formula & space group & case & method & remark & result \\
\hline
C₂BiO₃ & C2/m & biaxially strained by -1.6% in the (100) plane & GW (G₀W₀@r²SCAN) & - & computed band gap Eg 4.1 eV \\
Mo2TiS5Se & Cm & - & GGA-PBEsol & doubtful: it includes the strain energy of another functional's geometry & ΔEf -0.9 eV/atom \\
NaLi₃Sr₂Te₄ & Cm & - & r²SCAN & - & d_avg (Te site to first-shell neighbours) 3.071 Å \\
Ga₂AlBP₄ & P4̄2m & - & LDA & - & wavenumber of the lowest-lying optical phonon at the Brillouin zone centre (negative if imaginary) 108.5 1/cm \\